Computed values

Task: estimate the hybrid DFT (HSE06) result for an Ir_{Nb} center in monoclinic aluminum niobate (space group #12) (doped with 25% iridium).
Answer: lattice constant a 12.09 Å, b-axis lattice constant 3.785 Å, length of lattice vector c 6.389 Å, ⟨d⟩ from the doped site to its 6 NNs 1.956 Å and atomic volume change ΔΩ/Ω_0 -0.432 %

Q: What does hybrid DFT (HSE06) give for cubic rubidium lead bromide?
A: The lattice constant a is 5.941 Å, the density is 4.215 g/cm3, the average nearest-neighbor distance ⟨d_NN⟩ is 3.217 Å and the average bond length from Rb to its 12 closest atoms is 4.201 Å.

Q: What does DFT (r2SCAN) give for a Cu_{Pd} center in cubic MgPdNiIn (space group #216) (doped with 12.5% copper)?
A: The lattice constant a is 6.281 Å, the ⟨d⟩ from the doped site to its 8 NNs is 2.692 Å and the atomic volume change ΔΩ/Ω_0 is -0.514 %.

Task: estimate the hybrid DFT (HSE06) result for monoclinic Cs16SeCl11Br4 (space group #12).
Answer: lattice constant a 17.39 Å, b-axis lattice constant 20.27 Å and length of lattice vector c 10.08 Å

Task: estimate the DFT (r2SCAN) result for Re substituting for Ru in NaLa2RuO6 (space group P21/c) (1 in 4) (remark: not the ground state).
Answer: lattice constant a 5.606 Å, b-axis lattice constant 5.950 Å, length of lattice vector c 9.751 Å, ⟨d⟩ from the doped site to its 6 NNs 1.897 Å and atomic volume change ΔΩ/Ω_0 0.257 %

Task: estimate the DFT (r2SCAN) result for rhombohedral copper aluminum diselenide (CuAlSe2) (space group #160).
Answer: lattice constant a 3.974 Å and length of lattice vector c 19.15 Å

Task: estimate the DFT (r2SCAN) result for a Cl_{S} center in tetragonal Y2SiS (space group #141) (doped with 10% chlorine).
Answer: lattice constant a 5.707 Å, length of lattice vector c 11.47 Å, ⟨d⟩ from the doped site to its 6 NNs 2.950 Å and atomic volume change ΔΩ/Ω_0 0.293 %

Task: estimate the DFT (r2SCAN) result for a Cu_{Ag} center in hexagonal Ti4AgC3 (space group #194) (doped with 25% copper).
Answer: lattice constant a 3.070 Å, length of lattice vector c 23.59 Å, ⟨d⟩ from the doped site to its 12 NNs 2.883 Å and atomic volume change ΔΩ/Ω_0 -1.349 %

Q: What does DFT-PBEsol give for triclinic VMo2S4 (space group #2)?
A: The lattice constant a is 3.140 Å, the b-axis lattice constant is 5.949 Å and the length of lattice vector c is 6.487 Å.

Q: What does DFT (r2SCAN) give for a Ta_{Nb} center in rhombohedral Nb3Mo4 (space group #148) (doped with 8.33% tantalum)?
A: The lattice constant a is 12.01 Å, the length of lattice vector c is 5.557 Å, the ⟨d⟩ from the doped site to its 8 NNs is 2.785 Å and the atomic volume change ΔΩ/Ω_0 is 0.050 %.

Task: estimate the DFT (r2SCAN) result for an Al_{Ge} center in hexagonal Zr5GeSb3 (space group #193) (substitution level 1/4).
Answer: lattice constant a 8.677 Å, length of lattice vector c 5.851 Å, ⟨d⟩ from the doped site to its 8 NNs 2.783 Å and atomic volume change ΔΩ/Ω_0 -0.007 %

Task: estimate the DFT (r2SCAN) result for Zn substituting for In (next to 5 Ca, 3 In, 3 Pt and 1 Sn) in Ca2Pt2In3Sn (space group Cm) (16.7% Zn).
Answer: lattice constant a 10.53 Å, b-axis lattice constant 4.412 Å, length of lattice vector c 7.656 Å, ⟨d⟩ from the doped site to its 12 NNs 3.120 Å and atomic volume change ΔΩ/Ω_0 -1.745 %

Q: What does DFT (r2SCAN) give for a Ga_{Cd} center (next to 3 S and 1 Se) in rhombohedral ordered Cd0.4Zn0.6S0.2Se0.8 (space group #160) (substitution level 1/8)?
A: The lattice constant a is 4.092 Å, the length of lattice vector c is 50.39 Å, the ⟨d⟩ from the doped site to its 4 NNs is 2.429 Å and the atomic volume change ΔΩ/Ω_0 is -0.228 %.

Task: estimate the hybrid DFT (HSE06) result for a Pb_{Sn} center in a sheet of Sn2HfF8 (substitution level 1/8).
Answer: lattice constant a 7.544 Å, b-axis lattice constant 9.867 Å, separation of the outermost nuclei along the surface normal 3.071 Å, ⟨d⟩ from the doped site to its 5 NNs 2.371 Å and per-atom area change ΔA/A_0 1.135 %

Task: estimate the DFT (r2SCAN) result for monoclinic Sr3Au2Ga4 (space group #12).
Answer: lattice constant a 11.64 Å, b-axis lattice constant 4.475 Å, length of lattice vector c 8.974 Å, density 6.889 g/cm3, average nearest-neighbor distance ⟨d_NN⟩ 2.839 Å and cell angle beta (conventional cell) 105.2 deg

Q: What does DFT (r2SCAN) give for rhombohedral IrNiGe2Si2 (space group #166)?
A: The lattice constant a is 3.995 Å and the length of lattice vector c is 19.80 Å.